First-principles data

Calculations on TlLu2CuS4 (thallium lutetium copper sulfide) in #10 with r2SCAN+rVV10 yield a bulk modulus B of 64 GPa. Calculations on Bi2CoMnO6 (bismuth cobalt manganese oxide) in #146 with r2SCAN+U yield a crystallographic density Dx of 8.65 g cm⁻³ and an E_hull (compound itself excluded from the hull) of 20 meV per atom. With DFT-HSE06, we obtain for SrZn2OS2 in #31 an atomic volume of 19.9 Å3/atom. Calculations on Pd2InBi2 intermetallic in #123 with DFT-r2SCAN yield a bulk modulus B of 58 GPa.